Compound; Symmetry; System; Functional; EA [eV]; experimental value
ZrSnF6(011) surface; P2/c, no. 13; outermost layer F, subsurface F and ZrF, from the bulk band edges; r2SCAN+rVV10; 3.26; -
Ba2ZnF6; I4/mmm; (101) surface, ending in half a plane of F over Ba, from the bulk band edges; DFT-HSE06; 1.04; -
Sr2Cu3O4Cl2(001) surface; I4/mmm, no. 139; outermost layer a half-occupied layer of Cl, subsurface Sr, from the bulk band edges; DFT-r2SCAN; 4.82; -
potassium hydrogen cyanamide(011) surface; P2_12_12_1, no. 19; outermost layer H, subsurface H and N, from the bulk band edges; r2SCAN+rVV10; 0.70; -
Ca4AsNSe(110) surface; I4mm, no. 107; outermost layer a half-occupied layer of Ca, subsurface Ca2AsNSe, from the bulk band edges; DFT-HSE06; 0.67; -
PbZrF6; Cmme; (110) surface, ending in 2 F over F, from the bulk band edges; DFT-HSE06; 2.75; -
Ca2PN3(021) surface; Cmce, no. 64; outermost layer Ca, subsurface N, Ca (out of CaN), N (out of CaN), P, N and Ca, from the bulk band edges; DFT-HSE06; -0.84; -
alpha-PbO2-type tin dioxide(023) surface; -; outermost layer SnO2, subsurface SnO2, from the bulk band edges; DFT-r2SCAN; 5.52; SnO2 (P42/mnm): electron affinity = 4.8 eV